DFT results

Formula, Symmetry, System, Method, Remark, Ionization potential [eV]
Ag2CdSiTe4, I-42m, "(100)-oriented surface, slab thickness = 15.7 Å", HSE06, -, 5.89
thallium indium selenide (TlInSe), C2/m, "(100)-oriented surface, slab thickness = 5.4 Å", PBEsol, -, 4.17
Li2BaGeO4, I-42m, "(100)-oriented surface, slab thickness = 5.4 Å", r2SCAN, -, 5.69
Ga2Al3As3Sb2, I-4m2, "(100)-oriented surface, slab thickness = 8.3 Å", PBEsol, -, 4.81
CsTiO6I, P312, "(11-20)-oriented surface, slab thickness = 5.2 Å", PBEsol, -, 6.82
rhodium bromide (RhBr3), -, "substitutional Te impurity at the Br site (Te_Br) in a sheet, 1 in every 24 substituted", r2SCAN+D3(BJ)-ATM, doubtful, 6.35
BiSeBr, -, two-dimensional structure, r2SCAN, doubtful, 6.46
RbCaCO3F, P-6m2, "(11-20)-oriented surface, slab thickness = 10.2 Å", r2SCAN, -, 5.79
Hf3TiS5Se3, -, "neutral vacant Hf site (Va_Hf) (site 2 of 3) in a sheet, 36-atom supercell", HISS, doubtful, 6.60
ZrSe2I2, -, "substitutional Te impurity at the Se site (Te_Se) (site 1 of 2) in a sheet, 1 in every 12 substituted", PBEsol, doubtful, 5.72
lanthanum tin oxide (La2SnO5), Pbam, "(100)-oriented surface, slab thickness = 9.8 Å", PBEsol, -, 5.80
CsLiI2, P4/nmm, "(100) surface, 11.0 Å film", HISS, -, 6.80